Within DD-PBE0 on HSE06 geometries, Mg at the B position adjacent to Be at the B position in cubic BN in #216 (charge -1, spin 1/2, about Cs symmetry, nucleus: Be with 4 N at 1.64 to 1.67 Å, part of the defect, 1.64 Å from the atom with the most spin) is found to have an isotropic part of the beryllium-9 hyperfine coupling tensor of 4.93 MHz, a ⁹Be anisotropic hyperfine parameter b (A∥ = a + 2b) of -0.97 MHz, an e²qQ/h (⁹Be) of 0.62 MHz and a Voronoi spin population of the atom of 0.002 electrons.
Be at the Si position adjacent to B at the C position in 4H-SiC (4H polytype, charge -2, spin 1/2, on the hexagonal site of Si and the quasi-cubic site of C, about Cs symmetry, nucleus: Be with 3 C at 1.85 Å and 1 B at 2.12 Å, part of the defect, 2.12 Å from the atom with the most spin) was studied in r2SCAN on HSE06 geometries, where its isotropic part of the beryllium-9 hyperfine coupling tensor equals -6.42 MHz, its ⁹Be anisotropic hyperfine parameter b (A∥ = a + 2b) equals -3.34 MHz, its e²qQ/h (⁹Be) equals 1.07 MHz and its Voronoi spin population of the atom equals 0.161 electrons.